Computed values

crystal  space group  system  theory  remark  result
PdCo5(110) slab  #123  d_slab = 5.4 Å  AM05  doubtful: it includes the strain energy of another functional's geometry  specific surface energy 2.81 J/m²
Ru3Ti2Sb2(11-20) slab  #160  d_slab = 10.9 Å  DFT (r2SCAN)  doubtful: the gap is so narrow that the bands may be crossed or inverted  theoretical E_gap 0.06 eV
uranium borocarbide (UBC)  #63  -  r²SCAN+SOC  -  electronic DOS in a window of about ±0.2 eV centered on the Fermi energy 1.405 states/eV per atom
AuNi8La3  #8  neutral Vac_La (next to 3 Au, 1 La and 12 Ni), 36-atom supercell, referenced to the pure elements  hybrid DFT (HSE06)  doubtful: it includes the strain energy of another functional's geometry  formation energy E_f 1.39 eV